We ran optB88-vdW on HfZrPtCo in #216 and found that its density of states within about 0.2 eV of the Fermi level is 1.070 states/eV per atom, its mean Fermi velocity is 3.992 10⁵ m/s, its spin polarisation near the Fermi level is -7.89 % and its largest spin moment on one atom is 0.635 μB.
We ran r2SCAN+rVV10 on L1₁-ordered PtCu (+0.8% isotropic strain within the (10-10) plane) and found that its density of states within about 0.2 eV of the Fermi level is 0.392 states/eV per atom and its mean Fermi velocity is 7.993 10⁵ m/s.
When MgCd3O4 in #47 (+3% isotropic strain within the (001) plane) is calculated with AM05, the density of states within about 0.2 eV of the Fermi level is 0.074 states/eV per atom, the energy relative to the unstrained cell is 16.41 meV/atom and the mean in-plane stress, positive in tension is 7.054 GPa.
When AlB2-type zirconium boride is calculated with HSEsol, the density of states within about 0.2 eV of the Fermi level is 0.080 states/eV per atom.
We ran SG4 on Nb2Mo5 in #139 (uniaxial strain ∥ [110]: +1.6%) and found that its density of states within about 0.2 eV of the Fermi level is 0.538 states/eV per atom.
We ran rev-vdW-DF2 on NbMo4Co in #216 (remark: not the ground state) and found that its density of states within about 0.2 eV of the Fermi level is 1.628 states/eV per atom, its spin polarisation near the Fermi level is -20.07 % and its largest spin moment on one atom is 1.380 μB.
When Mg2ZnSb2 in Ibam is calculated with GGA-PBEsol, the density of states within about 0.2 eV of the Fermi level is 0.177 states/eV per atom.
We ran GGA-PBEsol on W2B3 in Imm2 (+1% biaxial strain in the (100) plane, other dimensions held) and found that its density of states within about 0.2 eV of the Fermi level is 0.267 states/eV per atom, its energy relative to the unstrained cell is 4.592 meV/atom and its mean in-plane stress, positive in tension is 7.654 GPa.
When Fe4MnGa5 in #123 is calculated with rev-vdW-DF2, the density of states within about 0.2 eV of the Fermi level is 1.027 states/eV per atom, the spin polarisation near the Fermi level is -66.75 % and the largest spin moment on one atom is 2.210 μB.
When Sn4HgSeTe4 in #107 is calculated with r²SCAN, the density of states within about 0.2 eV of the Fermi level is 0.255 states/eV per atom.
We ran HSE on LuV2 in #191 (in the unit cell of UV2) and found that its density of states within about 0.2 eV of the Fermi level is 0.799 states/eV per atom and its mean Fermi velocity is 2.695 10⁵ m/s.
When Ti3Mo3CN2 in #157 is calculated with r²SCAN, the density of states within about 0.2 eV of the Fermi level is 0.390 states/eV per atom.
When La4PdAg3 in #25 (+0.75% isotropic strain within the (001) plane) is calculated with r2SCAN+SOC, the density of states within about 0.2 eV of the Fermi level is 0.898 states/eV per atom.
We ran revTPSS on Zr3Co2Sn3 in #189 and found that its density of states within about 0.2 eV of the Fermi level is 0.711 states/eV per atom.
When NbIrCo2 in Amm2 is calculated with GGA-PBEsol, the density of states within about 0.2 eV of the Fermi level is 0.813 states/eV per atom.
When Mn6ZnSnN2 in P4/mmm (+3% uniaxial strain along [100]) is calculated with GGA-PBEsol, the density of states within about 0.2 eV of the Fermi level is 0.790 states/eV per atom, the spin polarisation near the Fermi level is -25.10 %, the largest spin moment on one atom is 1.162 μB, the energy relative to the unstrained cell is 11.20 meV/atom and the uniaxial stress, positive in tension is 10.54 GPa.
We ran r2SCAN-L on BaPtN in P42/mmc and found that its density of states within about 0.2 eV of the Fermi level is 0.318 states/eV per atom.
We ran BLYP on WMo3 in #10 (uniaxial strain ∥ [001]: -0.75%) and found that its density of states within about 0.2 eV of the Fermi level is 0.625 states/eV per atom and its mean Fermi velocity is 7.050 10⁵ m/s.
When Pb2Cd3SeTe4 in #107 (under an applied pressure of 4.5 GPa) is calculated with SOGGA11, the density of states within about 0.2 eV of the Fermi level is 0.146 states/eV per atom.
We ran HSE on Cr2Ni2AgAu3 in Fmmm and found that its density of states within about 0.2 eV of the Fermi level is 0.208 states/eV per atom, its spin polarisation near the Fermi level is -4.86 % and its largest spin moment on one atom is 4.090 μB.
When TiNb2Mo in #71 is calculated with r²SCAN, the density of states within about 0.2 eV of the Fermi level is 1.131 states/eV per atom and the mean Fermi velocity is 3.940 10⁵ m/s.
When MnNiGa2 in #123 (in the unit cell of MnPdGa2) is calculated with GGA-PBEsol, the density of states within about 0.2 eV of the Fermi level is 0.530 states/eV per atom, the mean Fermi velocity is 3.555 10⁵ m/s, the spin polarisation near the Fermi level is -8.44 %, the largest spin moment on one atom is 2.542 μB, the magnetocrystalline anisotropy (positive for an easy axis) is 0.122 meV/atom and the magnetocrystalline anisotropy per volume (positive for an easy axis) is 1.446 MJ/m³.
We ran LDA on Ni3Ag2Ga in Cmmm and found that its density of states within about 0.2 eV of the Fermi level is 0.497 states/eV per atom.
When UAuAs2 in #129 is calculated with SCAN+rVV10, the density of states within about 0.2 eV of the Fermi level is 1.865 states/eV per atom, the spin polarisation near the Fermi level is 88.75 % and the largest spin moment on one atom is 2.166 μB.
We ran WC on BaPt2B2 in I4/mmm and found that its density of states within about 0.2 eV of the Fermi level is 0.301 states/eV per atom.
When Li2Cu2CrTe4 in #12 is calculated with HSE, the density of states within about 0.2 eV of the Fermi level is 0.231 states/eV per atom, the spin polarisation near the Fermi level is 7.80 % and the largest spin moment on one atom is 3.436 μB.
When Ti7Te in #225 (under an applied pressure of 3 GPa) is calculated with BEEF-vdW, the density of states within about 0.2 eV of the Fermi level is 1.364 states/eV per atom.
We ran GGA-PBEsol on TiCu4Cd in #216 (in the unit cell of ZrCu4Cd) and found that its density of states within about 0.2 eV of the Fermi level is 0.389 states/eV per atom, its shear modulus (Hill average) is 57.71 GPa, its Young's modulus (Hill average) is 148.1 GPa, its elastic constant C11 is 177.4 GPa, its elastic constant C12 is 81.72 GPa and its elastic constant C44 is 65.39 GPa.
We ran GGA-PBEsol on Cr8Ru in I4/mmm and found that its density of states within about 0.2 eV of the Fermi level is 0.986 states/eV per atom.
We ran HSE on Ti2Nb3Ru5 in #123 and found that its density of states within about 0.2 eV of the Fermi level is 0.692 states/eV per atom.
When MoPtAgAl in #216 is calculated with HSE, the density of states within about 0.2 eV of the Fermi level is 0.363 states/eV per atom, the spin polarisation near the Fermi level is 70.77 % and the largest spin moment on one atom is 1.534 μB.
When Au2CuSbO4 in P1 is calculated with r²SCAN, the density of states within about 0.2 eV of the Fermi level is 0.279 states/eV per atom.